DFT results

Crystal	Space group	System	Theory	Elastic strain energy [meV/atom]	Average in-plane stress (tensile positive) [GPa]
ScInGa₂O₆	R3, rhombohedral	ε_biax = +1.5% in the (0001) plane	GGA-PBEsol	5.532	5.641